Calculated properties

Q: What does PBEsol on r2SCAN+rVV10 geometries give for an unsupported 12-cation-layer (101) slab cleaved from ferroelectric o-ZrO2 (Pca21) (polar axis c, with 1 × (F⁻ added on the positive face and O replaced by F on the negative face) per 37 Å² cell) (remark: not checked against measurements)?
A: The surface energy (mean of both faces, relative to the crystal and free HF and H2O at 0 K) is 0.95 J/m2, the energy relative to the bulk monoclinic (P21/c) phase and free HF and H2O at 0 K is 235.7 meV per cation, the energy of the crystal that it was cut from relative to the bulk monoclinic (P21/c) phase is 52.3 meV per cation and the vacuum level at the polarization's positive face minus that at its negative face is -0.52 eV.

Q: What does LDA on r2SCAN+rVV10 geometries give for a freestanding polar orthorhombic (Pmn2_1) HfO2 (110) slab with 5 cation layers (indexed on a 3.4 × 5.1 × 3.8 Å cell, at -1.5% biaxial strain, bare) (remark: not checked against measurements)?
A: The surface energy (mean of both faces, relative to the equally strained crystal) is 1.49 J/m2, the energy relative to the bulk monoclinic (P21/c) phase without strain is 522.4 meV per cation, the energy of the equally strained crystal that it was cut from relative to the bulk monoclinic (P21/c) phase without strain is 102.9 meV per cation and the magnitude of the difference between its faces' vacuum levels is 0.00 eV.

Task: estimate the LDA on r2SCAN+rVV10 geometries result for C2/m β-Ga2O3 as a free-standing (001) film of 6 cation layers (indexed on a 12.2 × 3.0 × 5.8 Å cell, bare) (remark: not checked against measurements).
Answer: surface energy (mean of both faces) 1.70 J/m2, energy relative to the bulk β (C2/m) phase 328.8 meV per cation and magnitude of the difference between its faces' vacuum levels 0.00 eV

Q: What does r2SCAN+rVV10 give for a free-standing (110) film of 16 cation layers cut from zinc blende (F-43m) AlN (indexed on a 4.4 × 4.4 × 4.4 Å cell, bare) (remark: not checked against measurements)?
A: The surface energy (mean of both faces) is 2.75 J/m2, the energy relative to the bulk wurtzite (P63mc) phase is 336.3 meV per cation, the energy of the crystal that it was cut from relative to the bulk wurtzite (P63mc) phase is 47.6 meV per cation and the magnitude of the difference between its faces' vacuum levels is 0.00 eV.

Task: estimate the optB88-vdW//rev-vdW-DF2 result for the (113) titanium disilicide surface (space group Fddd, orthorhombic) (outer planes as cut: Ti/Ti/Si/Si at depths of 0.0/0.6/0.8/1.4 Å, axes: 4.8 × 8.3 × 8.5 Å) (remark: not checked against measurements; in this method the crystal is unstable against its neighbouring phases).
Answer: surface energy (at mid-range chemical potentials) 2.57 J/m2

Task: estimate the RPBE//rev-vdW-DF2 result for the (011) surface of NiSi (space group Pnma) (outer planes as cut: Si2/Ni2/Ni2/Si2 at depths of 0.0/0.8/1.1/1.9 Å, axes: 5.2 × 3.4 × 5.6 Å) (remark: not checked against measurements).
Answer: surface energy 1.41 J/m2

Task: estimate the r2SCAN+rVV10 on rescaled PBEsol geometries result for the (553) titanium mononitride surface (space group Fm-3m, cubic) (unreconstructed, vicinal to N-ended (111), second lowest-energy edge termination in PBEsol at midway chemical potentials, whose least coordinated atom is N with 2 neighbours, with 0.33 more N atoms per period than the crystal and its terraces would have) (remark: not checked against measurements; a single point with large forces left, so relaxing it would change the energy; run without spin, though a magnetic state lies lower; may include a rearrangement that the flat terrace's cell can't make).
Answer: surface energy (chemical potentials midway between the pure elements' limits) 4.49 J/m2

Q: What does LDA on r2SCAN+rVV10 geometries give for a free-standing (11-20) film of 6 cation layers cut from α (corundum, R-3c) Al2O3 (indexed on a 4.8 × 4.8 × 13.0 Å cell, with 2 H2O taken up on each face per 36 Å² cell) (remark: the same calculation in r2SCAN+rVV10 missed its lab check)?
A: The surface energy (mean of both faces, relative to the crystal and free H2O at 0 K) is 0.25 J/m2 and the energy change from the bare film (per H2O taken up, negative if favorable) is -2.389 eV.

Q: What does DFT-PBEsol give for the (221) surface of Al (space group Fm-3m) (unreconstructed, vicinal to (111)) (remark: not checked against measurements)?
A: The surface energy is 1.11 J/m2.
When Al (Fm-3m) is measured, the mean surface energy is 0.98 J/m² (crystal-vapor).

Task: estimate the LDA on r2SCAN+rVV10 geometries result for a free-standing (010) film of 6 cation layers cut from polar orthorhombic (Pca21) Hf0.5Zr0.5O2 (polar axis c, Hf and Zr in alternate planes, with 3 H2O taken up on each face per 27 Å² cell) (remark: the same calculation in r2SCAN+rVV10 missed its lab check).
Answer: surface energy (mean of both faces, relative to the crystal and free H2O at 0 K) -0.97 J/m2 and energy change from the bare film (per H2O taken up, negative if favorable) -1.654 eV

Task: estimate the LDA on rescaled PBEsol geometries result for the (5 5 -2) facet of molybdenum (space group Im-3m, cubic) (unreconstructed, vicinal to (110)) (remark: not checked against measurements).
Answer: surface energy 3.47 J/m2

Task: estimate the one-shot HSE06 on r2SCAN+rVV10 orbitals and geometries result for a substrate-free TiO2 film (tetragonal rutile, P42/mnm) with (110) orientation and 4 layers of cations (at -2% biaxial strain, bare) (remark: not checked against measurements).
Answer: surface energy (mean of both faces, relative to the equally strained crystal) 0.38 J/m2